Relaxed structures from a DFT study of the etch step (*N)HfF3 + HF(g) + H2O(g) → *NH + HfF4(g) + H2O(g) (HF breaking the last Hf-N back bond, with H2O as the proton's relay; once the site has reacted with 2 HF; Hf in place of the reacting Si atom; the site also has a dative bond to *NH2) on β-Si3N4(0001) with 6.0 NH2 and 6.0 NH per nm²

They can include metastable forms, forms that only their symmetry keeps from distorting, and reference structures, such as a clean host or a free molecule. Many lattices were held, and may come from another functional. Learned potentials proposed many of the starting structures, and made any amorphous part.

A slab (4 F, 48 H, 1 Hf, 68 N, 1 O and 44 Si atoms), relaxed in r2SCAN+rVV10 with the first 60 atoms held:
166
Lattice="13.1581 0 0 -6.5791 11.3953 0 0 0 27.5" pbc="T T F"
H 10.907 0.976 6
H 6.859 1.361 6
H 1.971 1.461 6
H 4.328 4.775 6
H 0.28 5.159 6
H 8.55 5.26 6
H -2.251 8.573 6
H 6.859 8.958 6
H 1.971 9.058 6
H 4.546 1.866 6.36
H -0.657 2.727 6.36
H 9.269 3.005 6.359
H -2.033 5.664 6.36
H 5.922 6.525 6.36
H 2.689 6.803 6.359
H 4.546 9.463 6.36
H -0.657 10.323 6.36
H -3.89 10.602 6.359
N 8.772 0 7.197
Si 10.487 0.212 7.197
Si 7.731 1.379 7.197
Si 1.52 2.207 7.197
N -0.203 2.392 7.197
N 4.609 2.426 7.197
N 8.752 2.779 7.197
N 2.193 3.798 7.197
Si 3.908 4.011 7.197
Si 1.152 5.177 7.197
Si 8.099 6.006 7.197
N -1.97 6.225 7.197
N 6.376 6.191 7.197
N 2.173 6.577 7.197
N -4.386 7.597 7.197
Si -2.672 7.809 7.197
Si 7.731 8.975 7.197
Si 1.52 9.804 7.197
N -0.203 9.989 7.197
N 4.609 10.023 7.197
N -4.406 10.375 7.197
N 4.386 0 8.649
N 10.985 1.02 8.649
N 1.97 1.372 8.649
N 6.783 1.406 8.649
Si 5.059 1.591 8.649
Si -1.152 2.42 8.649
Si 9.251 3.586 8.649
N -2.193 3.799 8.649
N 4.406 4.818 8.649
N 0.203 5.205 8.649
N 8.549 5.171 8.649
Si -1.52 5.389 8.649
Si 5.427 6.218 8.649
Si 2.672 7.384 8.649
N 4.386 7.597 8.649
N -2.173 8.617 8.649
N 1.97 8.969 8.649
N 6.782 9.003 8.649
Si 5.059 9.188 8.649
Si -1.152 10.017 8.649
Si -3.908 11.183 8.649
N 8.773 0.004 10.115
Si 10.491 0.2 10.102
Si 7.736 1.391 10.104
Si 1.511 2.212 10.092
N -0.22 2.4 10.11
N 4.628 2.414 10.097
N 8.768 2.791 10.095
N 2.195 3.801 10.146
Si 3.92 3.996 10.112
Si 1.165 5.189 10.095
Si 8.081 6.004 10.1
N -1.955 6.211 10.096
N 6.355 6.175 10.097
N 2.179 6.595 10.097
N 8.771 7.59 10.122
Si -2.668 7.796 10.102
Si 7.741 8.98 10.099
Si 1.507 9.812 10.096
N -0.217 9.984 10.096
N 4.623 10.013 10.095
N -4.39 10.372 10.088
N 2.002 1.338 11.464
Si 9.255 3.608 11.546
N 8.546 5.181 11.55
Si 2.68 7.428 11.542
N 1.958 8.988 11.547
Si -3.89 11.171 11.548
N 10.978 0.999 11.568
N 6.798 1.424 11.558
Si 5.079 1.577 11.558
Si -1.176 2.409 11.556
N 4.388 4.793 11.578
N 0.225 5.216 11.56
Si -1.499 5.394 11.557
Si 5.407 6.191 11.56
N 4.396 7.598 11.633
N -2.165 8.584 11.558
N 6.804 9.014 11.555
Si 5.089 9.182 11.552
Si -1.158 9.987 11.561
N -2.178 3.804 11.66
N -2.175 11.377 11.657
H 2.288 1.983 12.201
H 0.383 1.45 12.842
N 4.519 2.432 12.926
N 8.763 2.726 12.911
N 6.424 6.212 12.928
N 2.188 6.596 12.949
N -0.165 9.959 12.948
N 4.571 10.04 12.937
N -4.414 10.334 12.937
Si 10.429 0.184 13.017
Si 7.721 1.379 13.035
N -0.23 2.254 13.044
Si 1.212 5.21 12.973
Si 8.112 6.012 13.01
N -2.024 6.231 12.955
Si -2.676 7.824 13.033
Si 7.731 8.964 13.024
Si 1.528 9.795 13.023
Si 3.887 4.017 13.067
N 2.155 11.39 13.125
N -4.38 7.593 13.167
N 2.196 3.871 13.331
H -2.548 5.602 13.57
H 2.975 6.505 13.596
H 6.078 6.867 13.631
H 4.164 9.404 13.625
H 4.286 1.809 13.696
H -0.98 1.884 13.684
H 9.329 2.94 13.722
H -3.714 10.356 13.676
H -0.58 10.481 13.715
N 0.23 5.13 14.449
N 8.663 5.173 14.424
H -0.747 5.397 14.352
N -2.273 8.708 14.449
N 6.73 8.861 14.427
N 2.128 9.022 14.442
N 10.958 0.939 14.482
N 6.893 1.492 14.517
N 4.415 4.897 14.453
H 6.116 2.13 14.607
H 5.4 5.072 14.587
H 1.833 8.074 14.621
H 6.067 9.609 14.57
H 8.206 4.3 14.659
H -1.32 8.899 14.716
F 1.454 1.064 14.909
Hf 1.021 2.99 14.856
H 11.675 0.49 15.037
H 6.791 0.698 15.133
H 10.295 1.392 15.094
H 0.617 5.73 15.176
H 8.715 5.763 15.246
H 3.955 4.622 15.314
H -2.826 8.482 15.265
H 7.239 8.672 15.281
H 2.06 9.592 15.276
H 3.017 0.713 15.46
O 3.931 0.924 15.744
F -0.566 2.938 15.983
H -1.58 11.268 16.063
F 2.387 3.328 16.225
F -0.817 10.677 16.18
H 3.813 1.709 16.297

A slab (4 F, 48 H, 1 Hf, 68 N, 1 O and 44 Si atoms), relaxed in r2SCAN+rVV10 with the first 60 atoms held:
166
Lattice="13.1581 0 0 -6.5791 11.3953 0 0 0 27.5" pbc="T T F"
H 10.907 0.976 6
H 6.859 1.361 6
H 1.971 1.461 6
H 4.328 4.775 6
H 0.28 5.159 6
H 8.55 5.26 6
H -2.251 8.573 6
H 6.859 8.958 6
H 1.971 9.058 6
H 4.546 1.866 6.36
H -0.657 2.727 6.36
H 9.269 3.005 6.359
H -2.033 5.664 6.36
H 5.922 6.525 6.36
H 2.689 6.803 6.359
H 4.546 9.463 6.36
H -0.657 10.323 6.36
H -3.89 10.602 6.359
N 8.772 0 7.197
Si 10.487 0.212 7.197
Si 7.731 1.379 7.197
Si 1.52 2.207 7.197
N -0.203 2.392 7.197
N 4.609 2.426 7.197
N 8.752 2.779 7.197
N 2.193 3.798 7.197
Si 3.908 4.011 7.197
Si 1.152 5.177 7.197
Si 8.099 6.006 7.197
N -1.97 6.225 7.197
N 6.376 6.191 7.197
N 2.173 6.577 7.197
N -4.386 7.597 7.197
Si -2.672 7.809 7.197
Si 7.731 8.975 7.197
Si 1.52 9.804 7.197
N -0.203 9.989 7.197
N 4.609 10.023 7.197
N -4.406 10.375 7.197
N 4.386 0 8.649
N 10.985 1.02 8.649
N 1.97 1.372 8.649
N 6.783 1.406 8.649
Si 5.059 1.591 8.649
Si -1.152 2.42 8.649
Si 9.251 3.586 8.649
N -2.193 3.799 8.649
N 4.406 4.818 8.649
N 0.203 5.205 8.649
N 8.549 5.171 8.649
Si -1.52 5.389 8.649
Si 5.427 6.218 8.649
Si 2.672 7.384 8.649
N 4.386 7.597 8.649
N -2.173 8.617 8.649
N 1.97 8.969 8.649
N 6.782 9.003 8.649
Si 5.059 9.188 8.649
Si -1.152 10.017 8.649
Si -3.908 11.183 8.649
N 8.771 0.005 10.114
Si 10.488 0.202 10.101
Si 7.734 1.392 10.104
Si 1.514 2.217 10.088
N -0.218 2.397 10.109
N 4.628 2.417 10.098
N 8.766 2.792 10.102
N 2.195 3.804 10.145
Si 3.921 4 10.113
Si 1.165 5.192 10.094
Si 8.084 6.003 10.102
N -1.958 6.209 10.093
N 6.357 6.173 10.097
N 2.181 6.595 10.095
N 8.772 7.59 10.121
Si -2.666 7.796 10.105
Si 7.741 8.978 10.1
Si 1.504 9.813 10.093
N -0.218 9.983 10.094
N 4.624 10.016 10.095
N -4.39 10.372 10.091
N 2.028 1.35 11.46
Si 2.689 7.432 11.535
N 1.961 8.987 11.54
Si -3.881 11.172 11.544
N 10.971 1.004 11.566
N 6.794 1.421 11.556
Si 5.075 1.582 11.562
Si -1.176 2.408 11.556
Si 9.248 3.607 11.559
N 4.38 4.801 11.579
N 0.224 5.221 11.557
N 8.549 5.184 11.556
Si -1.503 5.39 11.553
Si 5.41 6.192 11.561
N 4.403 7.601 11.629
N -2.161 8.581 11.563
N 6.808 9.017 11.556
Si 5.094 9.186 11.552
Si -1.155 9.983 11.562
N -2.181 3.799 11.664
N -2.169 11.378 11.657
H 2.379 1.997 12.168
H 0.537 1.555 12.698
N 4.517 2.446 12.926
N 8.742 2.727 12.933
N -2.027 6.228 12.943
N 6.428 6.213 12.929
N 2.199 6.606 12.942
N -0.156 9.975 12.946
N 4.569 10.038 12.939
N -4.43 10.358 12.939
Si 10.436 0.189 13.014
Si 7.709 1.368 13.028
N -0.183 2.232 13.007
Si 1.212 5.233 12.968
Si 8.117 6.028 13.013
Si 7.732 8.972 13.028
Si 1.536 9.798 13.011
Si 3.877 4.028 13.072
Si -2.671 7.821 13.052
N 2.164 11.394 13.118
N -4.376 7.61 13.156
N 2.181 3.883 13.344
H -0.845 1.692 13.622
H -2.52 5.597 13.579
H 2.988 6.503 13.586
H 6.078 6.862 13.635
H 4.143 9.396 13.611
H -0.498 10.65 13.631
H 4.332 1.864 13.741
H -3.844 10.531 13.748
H 9.212 3.042 13.772
H -0.741 5.504 14.337
N 4.394 4.935 14.445
N 0.223 5.19 14.439
N 8.662 5.199 14.439
N 6.74 8.871 14.434
N 2.144 9.024 14.428
N 11.032 0.894 14.468
N 6.768 1.278 14.452
N -2.172 8.519 14.524
H 5.382 5.086 14.588
H 1.865 8.076 14.625
H -1.226 8.864 14.595
H 6.056 9.602 14.566
H 6.058 1.935 14.744
Hf 0.94 3.049 14.843
H 8.115 4.407 14.754
H 10.636 1.672 14.974
H 11.63 0.353 15.074
F 1.402 1.119 15.053
H -2.806 9.068 15.087
H 0.638 5.76 15.174
H 8.837 5.821 15.219
H 7.214 0.855 15.254
H 3.929 4.673 15.306
H 7.253 8.696 15.29
H 2.152 9.598 15.261
H 2.174 0.02 15.633
F -0.747 2.987 15.821
O 4.294 1.849 15.981
F -3.796 10.753 15.989
H 4.015 0.953 16.211
H 3.602 2.427 16.338
F 2.129 3.567 16.317

A slab (4 F, 48 H, 1 Hf, 68 N, 1 O and 44 Si atoms), relaxed in r2SCAN+rVV10 with the first 60 atoms held:
166
Lattice="13.1581 0 0 -6.5791 11.3953 0 0 0 27.5" pbc="T T F"
H 10.907 0.976 6
H 6.859 1.361 6
H 1.971 1.461 6
H 4.328 4.775 6
H 0.28 5.159 6
H 8.55 5.26 6
H -2.251 8.573 6
H 6.859 8.958 6
H 1.971 9.058 6
H 4.546 1.866 6.36
H -0.657 2.727 6.36
H 9.269 3.005 6.359
H -2.033 5.664 6.36
H 5.922 6.525 6.36
H 2.689 6.803 6.359
H 4.546 9.463 6.36
H -0.657 10.323 6.36
H -3.89 10.602 6.359
N 8.772 0 7.197
Si 10.487 0.212 7.197
Si 7.731 1.379 7.197
Si 1.52 2.207 7.197
N -0.203 2.392 7.197
N 4.609 2.426 7.197
N 8.752 2.779 7.197
N 2.193 3.798 7.197
Si 3.908 4.011 7.197
Si 1.152 5.177 7.197
Si 8.099 6.006 7.197
N -1.97 6.225 7.197
N 6.376 6.191 7.197
N 2.173 6.577 7.197
N -4.386 7.597 7.197
Si -2.672 7.809 7.197
Si 7.731 8.975 7.197
Si 1.52 9.804 7.197
N -0.203 9.989 7.197
N 4.609 10.023 7.197
N -4.406 10.375 7.197
N 4.386 0 8.649
N 10.985 1.02 8.649
N 1.97 1.372 8.649
N 6.783 1.406 8.649
Si 5.059 1.591 8.649
Si -1.152 2.42 8.649
Si 9.251 3.586 8.649
N -2.193 3.799 8.649
N 4.406 4.818 8.649
N 0.203 5.205 8.649
N 8.549 5.171 8.649
Si -1.52 5.389 8.649
Si 5.427 6.218 8.649
Si 2.672 7.384 8.649
N 4.386 7.597 8.649
N -2.173 8.617 8.649
N 1.97 8.969 8.649
N 6.782 9.003 8.649
Si 5.059 9.188 8.649
Si -1.152 10.017 8.649
Si -3.908 11.183 8.649
N 8.772 0.002 10.118
Si 10.492 0.199 10.104
Si 7.738 1.389 10.105
Si 1.51 2.215 10.089
N -0.219 2.402 10.102
N 4.622 2.415 10.099
N 8.76 2.795 10.1
N 2.198 3.8 10.129
Si 3.918 4.004 10.108
Si 1.164 5.185 10.095
Si 8.081 6.005 10.1
N -1.951 6.211 10.098
N 6.357 6.186 10.097
N 2.176 6.594 10.097
N 8.774 7.591 10.124
Si -2.665 7.794 10.101
Si 7.742 8.982 10.101
Si 1.512 9.806 10.1
N -0.212 9.985 10.093
N 4.623 10.012 10.096
N -4.388 10.374 10.089
N 2 1.344 11.467
Si 5.077 1.574 11.547
Si -1.18 2.415 11.539
Si -3.887 11.184 11.54
N 10.981 1.002 11.564
N 6.8 1.423 11.57
Si 9.245 3.612 11.558
N 4.39 4.809 11.565
N 0.226 5.178 11.555
N 8.535 5.183 11.557
Si -1.489 5.388 11.558
Si 5.408 6.203 11.561
Si 2.669 7.409 11.558
N 4.39 7.602 11.644
N -2.163 8.589 11.556
N 1.955 8.978 11.553
N 6.813 9.036 11.562
Si 5.091 9.184 11.557
Si -1.151 9.989 11.552
N -2.172 11.376 11.631
N -2.189 3.805 11.656
H 2.156 2.02 12.223
N 6.431 6.236 12.929
N 2.166 6.542 12.945
N -0.153 9.997 12.937
N 4.602 10.057 12.936
Si 10.462 0.196 13.032
H 0.143 1.356 12.998
Si 7.748 1.368 13.024
N -0.275 2.292 13.041
N 4.581 2.422 12.969
N 8.773 2.735 12.951
Si 3.889 4.022 13.05
Si 1.223 5.115 12.972
Si 8.121 6.037 13.011
N -2.001 6.235 12.95
Si -2.662 7.811 13.025
Si 7.737 8.995 13.035
Si 1.541 9.797 13.026
N -4.37 10.369 12.976
N 2.182 11.387 13.118
N -4.373 7.623 13.16
N 2.224 3.777 13.254
H 5.369 2.32 13.64
H 9.533 2.72 13.628
H -2.501 5.618 13.597
H 2.94 6.478 13.61
H 6.067 6.878 13.634
H -3.553 10.185 13.569
H -1.066 2.183 13.703
H 4.296 9.43 13.678
H -0.632 10.389 13.741
H 3.576 1.69 13.852
H 2.426 0.543 14.219
N 4.42 4.877 14.441
N 8.713 5.217 14.411
N -2.243 8.711 14.43
N 6.753 8.921 14.448
N 2.102 9.007 14.441
N 10.861 1.008 14.501
N 6.814 1.573 14.458
N 0.288 4.953 14.452
H -0.712 5.115 14.452
O 2.893 1.33 14.583
H 8.423 4.263 14.564
H 5.399 5.081 14.578
H 1.827 8.054 14.62
H -1.278 8.794 14.714
H 6.242 9.766 14.673
Hf 1.121 2.801 14.92
H 6.32 0.849 14.968
H 11.752 0.869 14.974
F 0.543 0.878 15.113
H 7.097 2.307 15.091
H 10.118 1.058 15.184
H 0.669 5.486 15.23
H -2.835 8.573 15.238
H 3.96 4.583 15.298
H 8.712 5.751 15.27
H 7.275 8.63 15.267
H 2.14 9.564 15.284
H 3.977 0.608 15.507
F 4.714 0.109 15.882
F -0.452 3.042 16.06
F 2.321 3.555 16.244

A slab (4 F, 48 H, 1 Hf, 68 N, 1 O and 44 Si atoms), relaxed in r2SCAN+rVV10 with the first 60 atoms held:
166
Lattice="13.1581 0 0 -6.5791 11.3953 0 0 0 27.5" pbc="T T F"
H 10.907 0.976 6
H 6.859 1.361 6
H 1.971 1.461 6
H 4.328 4.775 6
H 0.28 5.159 6
H 8.55 5.26 6
H -2.251 8.573 6
H 6.859 8.958 6
H 1.971 9.058 6
H 4.546 1.866 6.36
H -0.657 2.727 6.36
H 9.269 3.005 6.359
H -2.033 5.664 6.36
H 5.922 6.525 6.36
H 2.689 6.803 6.359
H 4.546 9.463 6.36
H -0.657 10.323 6.36
H -3.89 10.602 6.359
N 8.772 0 7.197
Si 10.487 0.212 7.197
Si 7.731 1.379 7.197
Si 1.52 2.207 7.197
N -0.203 2.392 7.197
N 4.609 2.426 7.197
N 8.752 2.779 7.197
N 2.193 3.798 7.197
Si 3.908 4.011 7.197
Si 1.152 5.177 7.197
Si 8.099 6.006 7.197
N -1.97 6.225 7.197
N 6.376 6.191 7.197
N 2.173 6.577 7.197
N -4.386 7.597 7.197
Si -2.672 7.809 7.197
Si 7.731 8.975 7.197
Si 1.52 9.804 7.197
N -0.203 9.989 7.197
N 4.609 10.023 7.197
N -4.406 10.375 7.197
N 4.386 0 8.649
N 10.985 1.02 8.649
N 1.97 1.372 8.649
N 6.783 1.406 8.649
Si 5.059 1.591 8.649
Si -1.152 2.42 8.649
Si 9.251 3.586 8.649
N -2.193 3.799 8.649
N 4.406 4.818 8.649
N 0.203 5.205 8.649
N 8.549 5.171 8.649
Si -1.52 5.389 8.649
Si 5.427 6.218 8.649
Si 2.672 7.384 8.649
N 4.386 7.597 8.649
N -2.173 8.617 8.649
N 1.97 8.969 8.649
N 6.782 9.003 8.649
Si 5.059 9.188 8.649
Si -1.152 10.017 8.649
Si -3.908 11.183 8.649
N 8.775 0.003 10.115
Si 10.493 0.199 10.104
Si 7.739 1.389 10.097
Si 1.514 2.217 10.088
N -0.219 2.4 10.112
N 4.624 2.417 10.09
N 8.769 2.791 10.1
N 2.195 3.805 10.136
Si 3.919 3.999 10.104
Si 1.163 5.189 10.095
Si 8.087 6.006 10.101
N -1.958 6.207 10.098
N 6.362 6.186 10.092
N 2.174 6.597 10.1
N -4.384 7.592 10.121
Si -2.666 7.796 10.103
Si 7.739 8.979 10.102
Si 1.505 9.811 10.097
N -0.219 9.986 10.095
N 4.624 10.012 10.097
N -4.394 10.375 10.093
N 2.012 1.352 11.46
N 6.789 1.41 11.538
Si 5.072 1.58 11.548
N 1.956 8.986 11.547
N 10.981 0.999 11.571
Si -1.167 2.4 11.561
Si 9.244 3.602 11.562
N 4.401 4.808 11.553
N 0.215 5.199 11.557
N 8.557 5.184 11.551
Si -1.508 5.388 11.562
Si 5.416 6.204 11.554
Si 2.67 7.423 11.552
N 4.388 7.599 11.646
N -2.165 8.59 11.557
N 6.803 9.003 11.556
Si 5.09 9.183 11.558
Si -1.159 9.994 11.561
Si -3.9 11.179 11.554
N -2.179 3.791 11.69
N -2.182 11.382 11.66
H 2.289 2.004 12.193
H 0.303 1.33 12.882
N 4.56 2.458 12.919
N 8.713 2.73 12.928
N 6.433 6.205 12.919
N -0.165 9.972 12.947
N 4.591 10.058 12.941
Si 10.43 0.192 13.024
Si 7.695 1.357 13.006
Si 3.919 4.041 13.038
Si 1.199 5.188 12.97
Si 8.119 6.017 13.014
N -2.022 6.236 12.957
N 2.144 6.6 12.963
Si -2.673 7.834 13.034
Si 7.723 8.968 13.034
Si 1.527 9.794 13.019
N -4.472 10.376 12.95
N -0.209 2.209 13.065
N 2.155 11.39 13.118
N -4.375 7.606 13.165
N 2.23 3.874 13.257
H 4.232 1.83 13.647
H -2.549 5.614 13.576
H 2.935 6.51 13.607
H 4.225 9.421 13.65
H -0.528 10.616 13.649
H -0.989 1.969 13.711
H 9.304 2.918 13.729
H 6.054 6.804 13.651
H -3.863 10.522 13.751
H -0.772 5.229 14.33
N 6.714 1.289 14.425
N 4.397 4.949 14.423
N 0.21 4.987 14.447
N 8.67 5.19 14.435
N -2.237 8.715 14.444
N 6.733 8.857 14.441
N 2.13 9.028 14.439
N 10.846 0.979 14.499
H 6.211 2.142 14.638
H -1.258 8.87 14.634
H 8.145 4.371 14.719
H 5.375 5.012 14.669
H 1.848 8.085 14.654
H 6.11 9.623 14.652
Hf 1.213 2.906 14.804
F 2.474 1.411 14.856
H 11.662 0.795 15.066
H 10.096 1.294 15.096
H 7.232 1.006 15.249
H 3.842 4.753 15.248
H 0.557 5.574 15.203
H 8.742 5.808 15.236
H -2.739 8.454 15.283
H 7.212 8.541 15.274
H 2.175 9.611 15.263
F -0.245 2.187 15.904
H 4.178 1.708 16.195
F 6.514 3.666 16.329
F 2.129 3.825 16.292
H 5.698 3.178 16.541
O 4.416 2.394 16.833
H 3.628 2.967 16.848

A slab (46 H, 68 N and 44 Si atoms), relaxed in r2SCAN+rVV10 with the first 60 atoms held:
158
Lattice="13.1581 0 0 -6.5791 11.3953 0 0 0 27.5" pbc="T T F"
H 10.907 0.976 6
H 6.859 1.361 6
H 1.971 1.461 6
H 4.328 4.775 6
H 0.28 5.159 6
H 8.55 5.26 6
H -2.251 8.573 6
H 6.859 8.958 6
H 1.971 9.058 6
H 4.546 1.866 6.36
H -0.657 2.727 6.36
H 9.269 3.005 6.359
H -2.033 5.664 6.36
H 5.922 6.525 6.36
H 2.689 6.803 6.359
H 4.546 9.463 6.36
H -0.657 10.323 6.36
H -3.89 10.602 6.359
N 8.772 0 7.197
Si 10.487 0.212 7.197
Si 7.731 1.379 7.197
Si 1.52 2.207 7.197
N -0.203 2.392 7.197
N 4.609 2.426 7.197
N 8.752 2.779 7.197
N 2.193 3.798 7.197
Si 3.908 4.011 7.197
Si 1.152 5.177 7.197
Si 8.099 6.006 7.197
N -1.97 6.225 7.197
N 6.376 6.191 7.197
N 2.173 6.577 7.197
N -4.386 7.597 7.197
Si -2.672 7.809 7.197
Si 7.731 8.975 7.197
Si 1.52 9.804 7.197
N -0.203 9.989 7.197
N 4.609 10.023 7.197
N -4.406 10.375 7.197
N 4.386 0 8.649
N 10.985 1.02 8.649
N 1.97 1.372 8.649
N 6.783 1.406 8.649
Si 5.059 1.591 8.649
Si -1.152 2.42 8.649
Si 9.251 3.586 8.649
N -2.193 3.799 8.649
N 4.406 4.818 8.649
N 0.203 5.205 8.649
N 8.549 5.171 8.649
Si -1.52 5.389 8.649
Si 5.427 6.218 8.649
Si 2.672 7.384 8.649
N 4.386 7.597 8.649
N -2.173 8.617 8.649
N 1.97 8.969 8.649
N 6.782 9.003 8.649
Si 5.059 9.188 8.649
Si -1.152 10.017 8.649
Si -3.908 11.183 8.649
N 8.77 0.003 10.125
Si 10.491 0.201 10.101
Si 7.74 1.395 10.099
Si 1.5 2.216 10.089
N -0.224 2.391 10.101
N 4.631 2.419 10.096
N 8.761 2.797 10.098
Si 3.919 4.001 10.11
Si 1.16 5.189 10.111
Si 8.087 6.003 10.1
N -1.953 6.211 10.097
N 6.362 6.19 10.091
N 2.183 6.592 10.097
N 8.774 7.591 10.132
Si -2.664 7.794 10.101
Si 7.739 8.979 10.101
Si 1.51 9.809 10.097
N -0.214 9.984 10.092
N 4.619 10.013 10.093
N -4.389 10.368 10.089
N 2.197 3.802 10.154
N 2.031 1.341 11.448
Si 5.079 1.573 11.544
Si 2.676 7.412 11.549
N 1.959 8.98 11.549
Si -3.886 11.168 11.543
N 10.977 1.002 11.554
N 6.796 1.422 11.555
Si -1.167 2.403 11.573
Si 9.252 3.605 11.561
N 4.424 4.802 11.57
N 0.225 5.218 11.577
N 8.539 5.179 11.556
Si -1.499 5.387 11.562
Si 5.424 6.217 11.553
N 4.393 7.606 11.642
N -2.167 8.599 11.554
N 6.803 9.031 11.56
Si 5.082 9.195 11.558
Si -1.148 9.991 11.556
N -2.184 3.801 11.662
N -2.17 11.378 11.658
H 2.447 1.982 12.117
N 4.508 2.436 12.913
N 8.75 2.729 12.941
N 6.44 6.25 12.921
N -2.03 6.255 12.937
N 2.183 6.555 12.941
N -0.151 9.991 12.942
N 4.564 10.06 12.938
Si 10.466 0.233 13.025
Si 7.724 1.364 13.012
H 0.555 1.698 13.001
N -0.249 2.311 12.999
Si 8.128 6.033 13.009
Si -2.678 7.835 13.021
Si 7.728 8.992 13.029
Si 1.543 9.8 13.016
N -4.416 10.372 12.963
Si 3.959 4.053 13.062
Si 1.143 5.205 13.052
N -4.381 7.625 13.181
N 2.179 11.391 13.169
N 2.268 3.946 13.352
H 9.511 2.657 13.62
H 1.902 3.042 13.605
H -0.224 3.093 13.643
H -2.478 5.622 13.603
H 2.94 6.527 13.623
H 6.095 6.923 13.606
H 4.167 9.423 13.63
H -0.507 10.656 13.629
H 4.321 1.812 13.69
H -3.681 10.342 13.669
N 6.715 1.319 14.425
N 0.108 5.104 14.426
N 8.683 5.196 14.416
N -2.23 8.728 14.433
N 6.72 8.899 14.432
N 2.109 8.983 14.432
N 10.826 1.12 14.461
H 8.404 4.23 14.527
N 4.527 4.892 14.451
H -0.646 5.771 14.51
H 11.771 1.448 14.595
H 6.17 2.152 14.613
H 5.504 5.113 14.568
H 1.779 8.041 14.588
H -1.243 8.896 14.58
H 6.076 9.666 14.576
H 10.407 0.753 15.305
H 7.226 1.05 15.257
H 4.048 4.698 15.318
H 0.584 4.95 15.304
H 8.608 5.714 15.281
H -2.678 8.404 15.28
H 7.231 8.694 15.281
H 2.06 9.537 15.277

A slab (46 H, 68 N and 44 Si atoms), relaxed in r2SCAN+rVV10 with the first 60 atoms held:
158
Lattice="13.1581 0 0 -6.5791 11.3953 0 0 0 27.5" pbc="T T F"
H 10.907 0.976 6
H 6.859 1.361 6
H 1.971 1.461 6
H 4.328 4.775 6
H 0.28 5.159 6
H 8.55 5.26 6
H -2.251 8.573 6
H 6.859 8.958 6
H 1.971 9.058 6
H 4.546 1.866 6.36
H -0.657 2.727 6.36
H 9.269 3.005 6.359
H -2.033 5.664 6.36
H 5.922 6.525 6.36
H 2.689 6.803 6.359
H 4.546 9.463 6.36
H -0.657 10.323 6.36
H -3.89 10.602 6.359
N 8.772 0 7.197
Si 10.487 0.212 7.197
Si 7.731 1.379 7.197
Si 1.52 2.207 7.197
N -0.203 2.392 7.197
N 4.609 2.426 7.197
N 8.752 2.779 7.197
N 2.193 3.798 7.197
Si 3.908 4.011 7.197
Si 1.152 5.177 7.197
Si 8.099 6.006 7.197
N -1.97 6.225 7.197
N 6.376 6.191 7.197
N 2.173 6.577 7.197
N -4.386 7.597 7.197
Si -2.672 7.809 7.197
Si 7.731 8.975 7.197
Si 1.52 9.804 7.197
N -0.203 9.989 7.197
N 4.609 10.023 7.197
N -4.406 10.375 7.197
N 4.386 0 8.649
N 10.985 1.02 8.649
N 1.97 1.372 8.649
N 6.783 1.406 8.649
Si 5.059 1.591 8.649
Si -1.152 2.42 8.649
Si 9.251 3.586 8.649
N -2.193 3.799 8.649
N 4.406 4.818 8.649
N 0.203 5.205 8.649
N 8.549 5.171 8.649
Si -1.52 5.389 8.649
Si 5.427 6.218 8.649
Si 2.672 7.384 8.649
N 4.386 7.597 8.649
N -2.173 8.617 8.649
N 1.97 8.969 8.649
N 6.782 9.003 8.649
Si 5.059 9.188 8.649
Si -1.152 10.017 8.649
Si -3.908 11.183 8.649
N 8.771 0.003 10.124
Si 10.491 0.201 10.101
Si 7.741 1.394 10.099
Si 1.5 2.216 10.088
N -0.224 2.391 10.101
N 4.63 2.419 10.095
N 8.761 2.797 10.098
Si 3.918 4.001 10.11
Si 1.16 5.19 10.111
Si 8.087 6.003 10.101
N -1.954 6.211 10.097
N 6.362 6.19 10.091
N 2.184 6.591 10.096
N 8.774 7.591 10.132
Si -2.664 7.794 10.101
Si 7.738 8.979 10.101
Si 1.509 9.809 10.097
N -0.214 9.985 10.092
N 4.619 10.013 10.094
N -4.389 10.368 10.089
N 2.197 3.802 10.153
N 2.031 1.341 11.448
Si 5.079 1.573 11.544
Si 2.676 7.412 11.549
N 1.959 8.979 11.549
Si -3.886 11.168 11.544
N 10.976 1.003 11.554
N 6.795 1.421 11.554
Si -1.168 2.403 11.573
Si 9.252 3.605 11.561
N 4.423 4.803 11.57
N 0.225 5.218 11.576
N 8.54 5.18 11.556
Si -1.499 5.386 11.562
Si 5.424 6.217 11.553
N 4.393 7.606 11.643
N -2.166 8.599 11.553
N 6.803 9.03 11.56
Si 5.082 9.195 11.558
Si -1.148 9.991 11.556
N -2.185 3.801 11.661
N -2.17 11.378 11.658
H 2.448 1.982 12.116
N 4.509 2.437 12.912
N 8.749 2.73 12.941
N 6.439 6.247 12.921
N -2.03 6.254 12.936
N 2.183 6.554 12.94
N -0.151 9.99 12.943
N 4.565 10.06 12.939
Si 10.465 0.233 13.025
Si 7.724 1.364 13.012
H 0.562 1.706 12.99
N -0.249 2.309 12.999
Si 8.128 6.032 13.009
Si -2.678 7.835 13.02
Si 7.727 8.991 13.03
Si 1.543 9.8 13.016
N -4.418 10.373 12.963
Si 3.96 4.053 13.062
Si 1.143 5.203 13.052
N -4.381 7.624 13.179
N 2.179 11.391 13.169
N 2.269 3.946 13.353
H 9.51 2.658 13.621
H 1.907 3.045 13.621
H -0.221 3.095 13.639
H -2.48 5.621 13.6
H 2.941 6.525 13.621
H 6.093 6.917 13.609
H 4.167 9.424 13.631
H -0.507 10.654 13.629
H 4.329 1.815 13.692
H -3.683 10.343 13.67
N 6.714 1.319 14.425
N 0.107 5.102 14.424
N 8.684 5.198 14.418
N -2.23 8.726 14.433
N 6.72 8.895 14.433
N 2.111 8.983 14.431
N 10.826 1.122 14.459
H 8.405 4.234 14.537
N 4.528 4.888 14.453
H -0.65 5.766 14.506
H 11.772 1.449 14.589
H 6.171 2.152 14.617
H 5.504 5.107 14.576
H 1.784 8.038 14.585
H -1.243 8.891 14.582
H 6.077 9.662 14.58
H 10.409 0.76 15.306
H 7.222 1.041 15.256
H 4.04 4.704 15.317
H 0.58 4.949 15.304
H 8.621 5.721 15.281
H -2.678 8.396 15.279
H 7.234 8.688 15.281
H 2.056 9.534 15.277
